Computed values

amorphous SiO2 with 4.1 OH/nm², reaction [C4H6O2]H* + RuO4 → [C4H6O2]ORuO2(OH)* at a full inhibitor layer of butanoic acid (bound by nPrCOOH + OH* → C4H7O2* + H2O; 3.4 per nm²), 1.45 nm² slab cell, gas phase at 10 Pa
functional: transition-state theory on rev-vdW-DF2//r2SCAN+rVV10
remark: not checked against measurements; one patch of a glass that a learned potential made; the slab has a lower form; with estimated vibrations
Arrhenius activation energy of the reaction from the adsorbed state (250 °C): 0.89 eV
log10 of the rate constant of the reaction from the adsorbed state in s⁻¹ (250 °C): 3.8
log10 of the reverse rate constant in s⁻¹ (250 °C): -2.2
log10 of the reaction probability per collision (250 °C): -8.8

formation of cyclo[C(CHCH2)CHCHCHCH]* and H* from cyclo[C(CH2CH2)CHCHCHCH]* on the Ru(10-11) facet
functional: r2SCAN+rVV10//rev-vdW-DF2
remark: not checked against measurements
reaction energy (each species adsorbed separately): -0.83 eV

freestanding Hf0.5Zr0.5O2 membrane with (011) faces and 8 cation layers, derived from the polar oIII polymorph (Pca2_1), polar axis c, Hf and Zr in alternate planes, at +1.5% biaxial strain, bare, faces named by its polarization as cut
functional: r2SCAN+rVV10
remark: not checked against measurements; the film left that phase as it relaxed, and what it became depends on the search
spacing between cation layers 1 and 2 (counted from the polarization's positive face): 1.079 Å
spacing between cation layers 2 and 3 (counted from the polarization's positive face): 2.517 Å
spacing between cation layers 3 and 4 (counted from the polarization's positive face): 1.218 Å
spacing between cation layers 4 and 5 (counted from the polarization's positive face): 2.430 Å
spacing between cation layers 5 and 6 (counted from the polarization's positive face): 1.218 Å
spacing between cation layers 6 and 7 (counted from the polarization's positive face): 2.518 Å

gaseous InH(NH2)2, name: diamidohydridoindium
functional: ωB97X-D3(BJ)
zero-point energy: 1.515 eV
lowest harmonic wavenumber: 136 cm-1
highest harmonic wavenumber: 3715 cm-1

2H-molybdenum diselenide, Hf_Mo defect
functional: r2SCAN+rVV10
Bader charge of the Hf atom (defect charge -1): 1.82 e
Bader charge of the Hf atom (defect charge -2): 1.79 e

β-phase Si3N4(0001) covered by 6.0 OH and 6.0 NH per nm², reaction O-[C3H9Si]* + HfCl4 → O-HfCl3* + [C3H9Si]Cl at a full inhibitor layer of (dimethylamino)trimethylsilane (bound by SiMe3(NMe2) + H* → SiC3H9* + C2H7N; 2.0 per nm²), 1.50 nm² slab cell, gas phase at 10 Pa
functional: transition-state theory on HSE06-D3(BJ)//r2SCAN+rVV10
remark: not checked against measurements; the slab has a lower form; with estimated vibrations
log10 of the rate constant of the reaction from the adsorbed state in s⁻¹ (250 °C): -5.2

*CH3N(CH)CH2 → *CH3N(CH)CH + *H over Ir(111)
functional: harmonic transition-state theory on r2SCAN+rVV10//rev-vdW-DF2
remark: the same calculation in rev-vdW-DF2 missed its lab check on barriers
log10 of the forward rate constant in s⁻¹ (200 °C): 9.3
log10 of the forward rate constant in s⁻¹ (300 °C): 10.1
log10 of the forward rate constant in s⁻¹ (400 °C): 10.7
log10 of the backward rate constant in s⁻¹ (300 °C, per site at unit coverages): 6.7

bare W(110), reaction AlMe2(OiPr) → AlC4H10O* + CH3* (AlMe2(OiPr) = isopropoxodimethylaluminium) at a full inhibitor layer of acetylacetone (enol) (bound by Hacac → C5H7O2* + ½ H2; 2.7 per nm²), less one molecule per cell,, 1.48 nm² cell
functional: optB88-vdW//r2SCAN+rVV10
remark: not checked against measurements
reaction energy (from the separated reactants to the adsorbed products): -2.49 eV

interstitial O2 molecule in amorphous In-Ga-Zn oxide (In:Ga:Zn = 3:1:2), next to a cavity, relaxed structure at charge 0: triplet O2 bound to Zn through one O at 2.45 Å, second O not metal-bound
functional: r2SCAN
remark: a learned potential made the glass; not checked against measurements, and a related check on crystals missed; one site in one model; includes a lasting rearrangement of the glass
transition level below conduction band (0/-1): 0.03 eV
transition level below conduction band (-1/-2): 0.12 eV

gaseous W(SiMe3)F5, name: pentafluoro(trimethylsilyl)tungsten
functional: r2SCAN-D4//ωB97X-D3(BJ)
remark: not checked against measurements
vertical ionization energy: 9.33 eV
adiabatic ionization energy (the cation is rearranged): 6.98 eV
vertical electron affinity: 1.69 eV
adiabatic electron affinity: 2.39 eV
anion vertical detachment energy: 3.00 eV

Σ17(223)[1-10] STGB in rocksalt ZrN
functional: PBEsol
remark: not checked against measurements
grain boundary energy: 2.283 J/m²

SiC (polytype 3C, space group F-43m, dopant Ga, C-site dopant occupancy 3.12%, concentration 1.5×10²¹ cm⁻³), non-SOC calculation, ordered array of neutral impurities, host at its undoped r2SCAN lattice constants
functional: LAK on r2SCAN geometries
remark: not checked against measurements; the valence band edge is ill-defined
computed mean energy of the lowest minority-spin impurity band in the gap (above the valence band edge): 0.94 eV
computed bottom of the lowest minority-spin impurity band in the gap (above the valence band edge): 0.78 eV
computed top of the lowest minority-spin impurity band in the gap (above the valence band edge): 1.41 eV
filling of the lowest minority-spin impurity band in the gap: 96 %
share on Ga of the lowest minority-spin impurity band in the gap: 31 %
share on Ga's neighbors of the lowest minority-spin impurity band in the gap: 28 %

GaP (gallium phosphide), O_P defect, spin-polarized, total moment 0 μB at charge state +1 and 1 μB at charge state 0
functional: r2SCAN
remark: this level is far from its measurements; from an extrapolated curve; such barriers missed their lab check, and real ones can be far lower
classical capture barrier from the configuration-coordinate curves (hole capture at charge 0): 0.34 eV

hydroxylated monoclinic HfO2(-111) surface (2.3 terminal OH/nm², 2.3 bridging OH/nm²), surface Hf atom (bonded to 6 O, and to F of the adsorbate; 1.7 Å below the adsorbate-free surface's top heavy atom; one of 2 alike) beside reacted ClF3 (split into ClF2 (on Hf) and F (on Hf)), θ = 0.76 nm⁻²
functional: r2SCAN ΔSCF on r2SCAN+rVV10 geometries
remark: its lab check passed, but had no case like this; other products may be lower; less sure for a transition metal in a compound
core-level Hf 4f7/2 binding-energy shift (relative to the substrate's own line): 0.18 eV
initial-state part of the Hf 4f7/2 shift (relative to the substrate's own line): 0.04 eV
final-state (screening) part of the Hf 4f7/2 shift (relative to the substrate's own line): 0.14 eV

AlN (aluminum nitride) in P6_3mc, no. 186, (10-10) cleavage with He occupying interstitial sites on the fracture plane, hexagonal wurtzite, helium sheet concentration 1.62 atoms per nm² or 1 for every 4 primitive 2D cells, uncharged cell, split between atomic planes spaced 1.79 Å, each surface exposing both Al and N
functional: PBEsol on rescaled r2SCAN geometries
remark: not checked against measurements
change in the rigid work of separation per He atom (from the pure crystal's): -0.73 eV
peak traction (in rigid separation, estimated at r2SCAN's peak opening): 40.7 GPa
relative change in the peak traction (from the pure crystal's, estimated at r2SCAN's peak opening): -3.2 %

OH-terminated a-Al2O3 (rearranged) after substitution of Br for 5.4 OH per nm², A = 1.11 nm² per surface cell
functional: r2SCAN+rVV10
remark: a rebuilt layer, which a real surface needn't reach; one patch of a glass that a learned potential made
number of broken back bonds in the cell: 5